KNa2RbAg2Bi2 (space group Pm) / WC (remark: doubtful: it includes the strain energy of another functional's geometry) / energy of mixing from K3RbAg2Bi2 and Na3RbAg2Bi2 in the Pm structure 14.32 meV/atom